baddeleyite (ZrO<sub>2</sub>), fluorine-for-oxygen substitution next to a germanium-for-zirconium substitution, charge 0, spin 1/2, on the O site with 3 Zr at a mean 2.09 Å, about C1 symmetry, nucleus: Zr with 7 O at 2.06 to 2.28 Å, 3.74 Å from the atom with the most spin / DD-PBE0 on HSE06 geometries (remark: this charge is never the stable one; the isotropic part lacks core polarization) / ⁹¹Zr dipolar hyperfine term T (A∥ = a<sub>iso</sub> + 2T): -0.68 MHz
hafnium zirconium oxide HfZrO<sub>4</sub> (space group Pc, monoclinic), lanthanum-for-hafnium substitution next to a vacancy on the oxygen sublattice, polar orthorhombic phase, Hf and Zr in alternate (001) planes, charge -2, spin 1/2, on the O site with 2 Hf and 1 Zr at a mean 2.11 Å, about C1 symmetry, nucleus: Zr with 6 O at 2.05 to 2.38 Å, 5.06 Å from the atom with the most spin / DD-PBE0 on HSE06 geometries (remark: hardly checked against measurements for such a metal; the orbital term is left out, and may be large; the isotropic part lacks core polarization) / ⁹¹Zr dipolar hyperfine term T (A∥ = a<sub>iso</sub> + 2T): 1.23 MHz